DFT results

Task: estimate the r²SCAN result for LuCo4Au [F-43m].
Answer: density ρ 12.15 g/cm^3, average nearest-neighbor distance 2.577 angstrom, cell parameter a 6.926 angstrom and average distance from the Co site to its 6 nearest neighbors 2.449 angstrom

Q: What does PBEsol give for InGa3PBi3 [P3m1]?
A: The C44 is 17.27 GPa, the Poisson's ratio (Voigt–Reuss–Hill average) is 0.310, the polycrystalline longitudinal sound velocity is 3.204 km/s, the S-wave velocity of the polycrystalline material is 1.682 km/s and the Debye characteristic temperature from elastic data is 180.2 K.

Task: estimate the M06-SX result for CsKLi2Se2 [P4mm].
Answer: calculated lowest direct band-gap energy E_dir 3.312 eV

Q: What does HSE06 give for Ni5Pd3Ag2 [C2] (remark: doubtful: the cell isn't fully relaxed)?
A: The calculated band gap is 0.00 eV.

Q: What does PBEsol give for CaMnF6 [R-3m] (on the lattice of SrMnF6)?
A: The magnetic moment per atom is 0.38 μ_B/atom.

Task: estimate the r²SCAN result for Li2SiSSe2 [Cmc21] (on the lattice of Li2GeSSe2).
Answer: softest optical mode frequency at q = 0 (negative if unstable) 59.99 cm^-1

Q: What does r²SCAN give for Al2NP [Pmn21]?
A: The calculated band gap is 0.67 eV.

Task: estimate the PBEsol result for ZnCd2C3N6 [C2/m].
Answer: GH 27.17 GPa, Hill-averaged Young's modulus 75.04 GPa, largest normal-mode wavenumber at the simulation cell's Brillouin-zone center 2024 cm^-1, energy relative to the composition-weighted average of CdCN2 and ZnCN2 in their R-3m forms 7.683 meV atom⁻¹, Poisson's ratio (Voigt–Reuss–Hill average) 0.381 and polycrystalline longitudinal sound velocity 5.493 km/s